Computed values

With r²SCAN, we obtain for RhSi3P2 in P1 a strongest infrared line of 476 cm-1, a strongest infrared line's intensity of 212 km/mol, a total infrared intensity of 1784 km/mol and a highest polar longitudinal frequency of 533 cm-1.

Calculations on CoIn2SnO6 in R3 with r²SCAN+U and HSE06 yield a strongest infrared line of 443 cm-1, a strongest infrared line's intensity of 2370 km/mol, a total infrared intensity of 6624 km/mol and a highest polar longitudinal frequency of 651 cm-1.

With r²SCAN, we obtain for ZrO(SeO4) in C2/c a strongest infrared line of 397 cm-1, a strongest infrared line's intensity of 2560 km/mol, a total infrared intensity of 7935 km/mol and a highest polar longitudinal frequency of 1004 cm-1.

Calculations on Ca2TiTaO6 in C2/m with r²SCAN+U and HSE06 yield a strongest infrared line of 190 cm-1, a strongest infrared line's intensity of 2768 km/mol, a total infrared intensity of 12505 km/mol and a highest polar longitudinal frequency of 782 cm-1.

Calculations on SrNi2O4 in P21/m with r²SCAN+U and HSE06 yield a strongest infrared line of 619 cm-1, a strongest infrared line's intensity of 534 km/mol, a total infrared intensity of 3337 km/mol and a highest polar longitudinal frequency of 682 cm-1.

Calculations on β-CsCoO2 with r²SCAN+U and HSE06 yield a strongest infrared line of 667 cm-1, a strongest infrared line's intensity of 1476 km/mol, a total infrared intensity of 3108 km/mol and a highest polar longitudinal frequency of 818 cm-1.

With r²SCAN, we obtain for NaOCN (sodium cyanate) in R3m a strongest infrared line of 2270 cm-1, a strongest infrared line's intensity of 951 km/mol, a total infrared intensity of 1343 km/mol and a highest polar longitudinal frequency of 2342 cm-1.

With r²SCAN, we obtain for LiMoO2(PO4) in P21/c a strongest infrared line of 940 cm-1, a strongest infrared line's intensity of 1989 km/mol, a total infrared intensity of 8581 km/mol and a highest polar longitudinal frequency of 1143 cm-1.

With r²SCAN+rVV10 and r²SCAN, we obtain for C4H14Cl2NO8Sm in P21 a strongest infrared line of 3548 cm-1, a strongest infrared line's intensity of 2440 km/mol, a total infrared intensity of 23008 km/mol and a highest polar longitudinal frequency of 3597 cm-1.

Calculations on NaCoH2BP2O9 in P21/c with r²SCAN+U and HSE06 yield a strongest infrared line of 2857 cm-1, a strongest infrared line's intensity of 2993 km/mol, a total infrared intensity of 14061 km/mol and a highest polar longitudinal frequency of 3592 cm-1.

With r²SCAN+U and HSE06, we obtain for NiSc2SnO6 in R3 a strongest infrared line of 434 cm-1, a strongest infrared line's intensity of 2754 km/mol, a total infrared intensity of 8943 km/mol and a highest polar longitudinal frequency of 713 cm-1.

With r²SCAN, we obtain for CdAl4As4Se in R3m a strongest infrared line of 352 cm-1, a strongest infrared line's intensity of 1890 km/mol, a total infrared intensity of 3205 km/mol and a highest polar longitudinal frequency of 398 cm-1.